First-principles data

compound; case; method; length of the new H-N bond in the product [Å]
bare TiN(100); "reaction SiMe(NMe2)3 → C7H20N3Si* + H* (by C-H scission, with the H going to the surface's N; SiMe(NMe2)3 = tris(dimethylamino)(methyl)silane), 1.16 nm² cell"; r2SCAN+rVV10; 1.04